Simulation summary

| Formula | Space group | Functional | Remark | Result |
|---|---|---|---|---|
| CaYPt2In4 | Amm2 | r2SCAN | - | field gradient Vzz (Ca) 3.03 ×10²¹ V/m²; field gradient's asymmetry (Ca) 0.93; quadrupole coupling size (Ca) 2.99 MHz; highest NQR line (Ca) 0.581 MHz; field gradient Vzz (Y) 8.92 ×10²¹ V/m²; field gradient's asymmetry (Y) 0.86 |
| monoclinic Rb6I2BrCl3 | C2/m, no. 12 | HSE06 | - | theoretical band gap 4.93 eV |
| AgMnF5 | C2/c | r²SCAN+U | - | nearest neighbours (Mn–F) 1.83 Å; nearest neighbours (Ag–F) 2.16 Å |
| monoclinic TlThSe2Cl | P21/m, no. 11 | r²SCAN+rVV10 | - | mean electron mass 1.60 m_e |
| orthorhombic rubidium cobalt oxide Rb3CoO2 | Pnma, no. 62 | r2SCAN | - | nearest neighbours (Co–O) 1.75 Å; nearest neighbours (Rb–O) 2.78 Å |
| LaMg2InGe | I4mm | r2SCAN | - | permittivity at 633 nm (ε1) 0.26; permittivity at 633 nm (ε2) 19 |
| orthorhombic lithium barium thulium telluride LiBaTmTe3 | Cmcm, no. 63 | r²SCAN+rVV10 shifted to the HSE06 gap | 4f levels left out | theoretical onset above band gap 0.66 eV; onset of direct absorption at 10 per μm 3.14 eV; direct absorption at 589 nm 0.066 per μm; efficiency of an ideal solar cell 0.5 μm thick by direct absorption 12.4 % |
| rhombohedral barium calcium nickel fluoride Ba2CaNi3F12 | R-3m, no. 166 | r²SCAN+U | - | energy of formation -3.19 eV/atom |